GAM predicts that the ScPt₃Al₂(101̄0) surface (space group #194) (film thickness 11.1 Å) has an electron work function of 4.23 eV.